Task: estimate the PBEsol result for tetragonal AlAuTe₂ in I4̄2d, tetragonal.
Answer: minimum optical phonon frequency ω_min at the Γ point (imaginary modes negative) 23.49 cm-1

Task: estimate the r2SCAN result for hexagonal BeKP in P6̄m2, hexagonal.
Answer: minimum optical phonon frequency ω_min at the Γ point (imaginary modes negative) 132.3 cm-1, lattice thermal conductivity at 300 K, averaged over x, y and z 16.34 W/m·K, κ_L (⊥ c, 300 K) 21.43 W/m·K, c-axis κ_lat at 300 K 6.138 W/m·K and average κ_L at 300 K (isotopically pure) 16.64 W/m·K

Task: estimate the HSE06 result for SrAg2O2 in I41/amd (remark: doubtful: two programs disagree under PBEsol).
Answer: minimum optical phonon frequency ω_min at the Γ point (imaginary modes negative) -68.22 cm-1

Task: estimate the r2SCAN result for tetragonal GeSi₂ in I4₁/amd, tetragonal (-2% uniaxial strain along [100]).
Answer: minimum optical phonon frequency ω_min at the Γ point (imaginary modes negative) 111.0 cm-1, lattice thermal conductivity at 300 K, averaged over x, y and z 70.11 W/m·K, κ_L (⊥ c, 300 K) 78.53 W/m·K and average κ_L at 300 K (isotopically pure) 82.59 W/m·K